Simulation summary

Crystal & Symmetry & Functional & Result \\
\hline
ordered YSc$_{0.5}$Ga$_{0.5}$N$_{2}$ & R3m & DFT-PBEsol & elastic constant C$_{13}$ 97.88 GPa; elastic constant C$_{33}$ 360.6 GPa; elastic constant C$_{44}$ 84.97 GPa; Poisson's ratio (Voigt–Reuss–Hill average) 0.312; isotropic aggregate V$_{P}$ 7.049 km s⁻¹; v$_{t}$ (polycrystal) 3.685 km s⁻¹ \\
CsMgTlF$_{4}$ & I4mm & DFT-PBEsol & elastic constant C$_{13}$ 18.78 GPa; elastic constant C$_{33}$ 39.79 GPa; elastic constant C$_{44}$ 4.80 GPa; Poisson's ratio (Voigt–Reuss–Hill average) 0.334 \\
Al$_{6}$P$_{5}$As & P-4m2 & DFT-PBEsol & elastic constant C$_{13}$ 64.23 GPa; elastic constant C$_{33}$ 124.0 GPa; elastic constant C$_{44}$ 57.87 GPa; Poisson's ratio (Voigt–Reuss–Hill average) 0.275; empirically predicted hardness H$_{V}$ 6.735 GPa; isotropic aggregate V$_{P}$ 7.437 km s⁻¹ \\
Ru$_{2}$Ni & I4/mmm & DFT-PBEsol & elastic constant C$_{13}$ 217.9 GPa; elastic constant C$_{33}$ 390.7 GPa; elastic constant C$_{44}$ 188.6 GPa; intraband plasma frequency ω$_{p}$ (isotropic average) 6.711 eV; unscreened plasma energy in the basal plane 7.294 eV; unscreened plasma frequency along c 5.357 eV \\